DFT results

GaAlB2As4 in Amm2, orthorhombic by HISS+SOC (remark: doubtful) → electron effective mass m* 0.36 mₑ
Ba2La2O2S3 in C2/m, monoclinic by r2SCAN meta-GGA → lowest zone-centre optic mode frequency (negative when imaginary) 63.03 cm-1, mean electronic dielectric constant ε∞ 4.582, mean long-wavelength refractive index 2.141
LaIn2SbTe6 in Pm, monoclinic by DFT-LDA → volume 35.0 Å3/atom
ZnSiO3 ilmenite by DFT-LDA (remark: doubtful: it includes the strain energy of another functional's geometry) → E_f -2.50 eV atom⁻¹ [expt.: ZnSiO3 (phase not stated): formation enthalpy = -1232 kJ/mol, or -2.554 eV/atom (298 K)]